Calculated properties

NiRh3 (Pm-3m, no. 221) by HSE06 (remark: doubtful: it includes the strain energy of another functional's geometry) => E_form 0.0 eV per atom
WMo3O12 (Cm, no. 8) by vdW-DF-C09 (remark: doubtful: it includes the strain energy of another functional's geometry) => E_form -2.1 eV per atom
SnSr3Ba3GeO2 (R-3m, no. 166) by PBEsol => E_form -1.4 eV per atom
Sn2Pb5S7 (P-1, no. 2) by r²SCAN (remark: doubtful: it includes the strain energy of another functional's geometry) => E_form -0.6 eV per atom
Pt2TaSe3Te3 (Cm, no. 8) by HSE06 (remark: doubtful: it includes the strain energy of another functional's geometry) => E_form -0.5 eV per atom
SrBa3 (C2/m, no. 12) by r2SCAN+D3(BJ)+SOC (remark: doubtful: it includes the strain energy of another functional's geometry) => E_form 0.0 eV per atom
SnZnPSb (Cc, no. 9) by HSE06 => E_form -0.2 eV per atom
Co2Al5 (P63/mmc) by AM05 (remark: doubtful: it includes the strain energy of another functional's geometry) => E_form -0.5 eV per atom; vs expt.: formation enthalpy = -70 kcal/mol, or -0.434 eV/atom (hexagonal)